compound  method  work of interfacial separation [J/m²]  shortest interatomic distance across the interface [Å]  interface dipole [eV]
AlP (100) on top of Cu₂ZnGeS₄ (001)  r²SCAN+rVV10  2.01  2.23  1.17